1. Be2CdZnS4 (space group P3m1): r²SCAN average electron effective mass 0.34 m0
2. MgPb4Te3SSe (space group Cm): PBEsol average electron effective mass 0.19 m0
3. CsKCa2As2 (space group P4mm): r²SCAN average electron effective mass 0.27 m0
4. Pb3CdSnS5 (space group R3m): PBEsol (remark: doubtful: the gap is so narrow that the bands may be inverted) average electron effective mass 0.14 m0
5. Mg2HfTiO6 (space group R3): MS0 (remark: doubtful) average electron effective mass 4.03 m0
6. CAS2 (CaAl2Si2O8) (space group P-3): AM05 average electron effective mass 0.45 m0
7. IBrCl2 (space group P-1): rVV10 average electron effective mass 0.48 m0
8. Mg2Zn4S5Se (space group P3m1): r²SCAN average electron effective mass 0.20 m0
9. InAlWO6 (space group P-31c): SCAN+rVV10 average electron effective mass 1.03 m0
10. NaPbSeCl (space group R3m): WC average electron effective mass 0.34 m0
11. BaYTe2F (space group P4/mmm): GLLB-SC average electron effective mass 0.30 m0
12. Cs2SnCl4I2 (space group I4/mmm): PBEsol+D3(BJ)-ATM average electron effective mass 0.32 m0